First-principles data

At the r2SCAN meta-GGA level, B8O (Cm) (remark: signs depend on the cell's orientation) shows a linear electrooptic coefficient r33 (ionic term) of 0.01 pm/V, a linear electrooptic coefficient r23 (ionic term) of 0.01 pm/V, a linear electrooptic coefficient r42 (ionic term) of 0.03 pm/V, a linear electrooptic coefficient r62 (ionic term) of 0.05 pm/V, a linear electrooptic coefficient r31 (ionic term) of -0.04 pm/V and a linear electrooptic coefficient r53 (ionic term) of 0.00 pm/V. According to r2SCAN meta-GGA, Cu2BS3 (Cc) has a V/N of 15.2 Å^3/atom.